| crystal | symmetry | theory | result | measured |
|---|---|---|---|---|
| tetragonal Fr4PoSe | P4/mmm | r2SCAN+rVV10 | density-of-states mass of conduction electrons 0.26 m_0; electron effective density of states (Nc) at room temperature 3.3e+18 cm^-3; E_CB2 − E_CB1 1.04 eV; effective hole mass 2.5 m_0; hole density-of-states effective mass 5.7 m_0; effective density of states in the valence band at room temperature 3.4e+20 cm^-3 | - |
| wurtzite MgTe | P63mc | GW (G0W0 from r2SCAN) | calculated lowest direct bandgap 4.14 eV; quasiparticle weight at the valence band maximum 0.79; Z factor at the conduction band edge 0.81; calculated band gap including spin-orbit coupling 3.88 eV; calculated direct band gap with SOC 3.88 eV | band gap 3.49 eV (β, wurtzite, direct) |